HSE06 predicts that the (110) surface of Sc2RuZn2 (I4/mmm) (4.5 Å film) has a theoretical band gap of 0.00 eV. HSE06 predicts that the (010) BaZnIn surface (C2/m, #12) (10.0-Å-thick slab) (remark: doubtful: it includes the strain energy of another functional's geometry) has a surface energy of 0.55 J/m2. r²SCAN gives a neutral vacancy on the Ca sublattice (V_Ca) (13-fold site) in Ca3Pd2Ag (P4/mmm, #123) (24-atom supercell, referenced to the pure elements) a formation energy of 2.02 eV. r²SCAN predicts that Sb incorporated on the Ca sublattice (Sb_Ca) in cubic calcium metasilicate perovskite (Pm-3m, #221) (1 in every 8 substituted) has a lattice constant a of 3.591 Å and a change in volume per atom of 1.664 %. HLE16 gives the (11-20) K3Cl2I surface (P-3m1, #164) (4.6-Å-thick slab) an electron affinity of 1.63 eV. r²SCAN gives the neutral F interstitial (F_i) in InGa5AlAs7 (R3m, #160) (42-atom supercell, referenced to the pure elements) a formation energy of -2.79 eV. r²SCAN predicts that Si incorporated on the Ga sublattice (Si_Ga) in GaGeO3 (P-31m, #162) (1 in every 6 substituted) has a theoretical widest gap near the Fermi level of 2.609 eV and a theoretical gap between filled and empty levels of 0.000 eV. r²SCAN predicts that a neutral Ta vacancy in Ti4TaGe3 (I4/mcm) (32-atom cell, from the pure elements) has a formation energy of 1.99 eV. r²SCAN gives the (010) surface of ScHf5C6 (C2/m) (4.9 Å film) a surface energy of 3.97 J/m2. r²SCAN predicts that the (001) NpS2 surface (P4/nmm, #129) (22.4-Å-thick slab) has a density of states within about 0.2 eV of the Fermi level of 0.663 states/eV per atom, a spin polarisation near the Fermi level of 72.09 % and a largest spin moment on one atom of 3.594 μB. r²SCAN gives the (101) Mg3Au2In surface (P4/mmm, #123) (9.4-Å-thick slab) a mean distance to the nearest neighbour of 2.802 Å, a distance between the film's outermost nuclei of 7.912 Å and a shortest distance between two atoms of 2.682 Å. PBEsol gives the (110) SrGaBi surface (Pnma, #62) (8.4-Å-thick slab) a surface energy of 0.54 J/m2.